First-principles data

formula; space group; case; method; remark; result
Rb₂Zn₂PAs; No. 156; -; PET-MAD-S 1.6 (machine-learned potential); -; lowest q = 0 optical phonon frequency ν_opt (minus sign if imaginary) -27.77 cm^-1
Nb₃Zr₃VBi₂; No. 189; -; AM05; -; density of states within about 0.2 eV of the Fermi energy 1.069 states/eV per atom
Cs₂LiRhF₆; No. 225; -; DFT-r2SCAN; -; calculated bandgap energy 2.41 eV
Ge₃Sn₅; No. 42; -; vdW-DF3-opt1; -; density of states within about 0.2 eV of the Fermi energy 0.092 states/eV per atom
SnPt₃Te₈; No. 10; -; DFT-r2SCAN; -; ΔH_f -0.36 eV atom⁻¹
LiAgScAlS₄; No. 82; on the lattice of LiAgAlGaS4; PET-OMat-S (machine-learned potential); -; "modulus of rigidity (Hill average) 12.25 GPa; Hill-averaged Young's modulus 34.41 GPa; elastic constant C11 74.83 GPa; elastic constant C12 58.87 GPa; elastic constant C13 53.56 GPa; elastic constant C33 62.68 GPa"
SrGe2Te3; P-3m1; -; PET-OMat-S (machine-learned potential); without LO-TO splitting; highest optical phonon frequency at Γ 152 cm^-1
Hf₃ZrP₄; No. 156; -; BEEF-vdW; -; mean atomic volume 18.2 Å^3/atom
NbCr3Al2C2; P3m1; -; DFT-HSE06; -; lowest q = 0 optical phonon frequency ν_opt (minus sign if imaginary) 103.5 cm^-1
MgIn₂Se₂Te₂; No. 5; -; DFT-r2SCAN; -; "modulus of rigidity (Hill average) 14.59 GPa; Hill-averaged Young's modulus 37.24 GPa; Poisson's ratio (Hill) 0.276; longitudinal wave speed c_L in a polycrystal 3.117 km/s; transverse elastic wave velocity in the polycrystal 1.733 km/s"
ZnHg₃STe₃; No. 25; -; PET-OMAD-S (machine-learned potential); -; ΔH_f -0.21 eV atom⁻¹
HfFeSb; No. 186; -; optB88-vdW; -; net spin moment 0.31 μB per atom
LiTaPt2; P4/mmm; -; MACE-MPA-0 (machine-learned potential); -; lowest q = 0 optical phonon frequency ν_opt (minus sign if imaginary) 77.01 cm^-1
MgNi₂B₂; No. 139; -; DFT-PBEsol; -; lowest q = 0 optical phonon frequency ν_opt (minus sign if imaginary) 219.7 cm^-1
WRu₂Pt; No. 38; -3% biaxial strain in the (001) plane, other dimensions held; mBEEF; -; "density of states within about 0.2 eV of the Fermi energy 0.622 states/eV per atom; strain-induced change in total energy 65.51 meV/atom; average in-plane stress (tensile positive) -26.26 GPa"
MoPd₂; No. 63; -; DFT-r2SCAN; -; "lattice constant a 8.275 Å; lattice parameter b 4.835 Å; lattice parameter c 4.467 Å; ρ 11.47 g/cc; average nearest-neighbour interatomic distance 2.740 Å"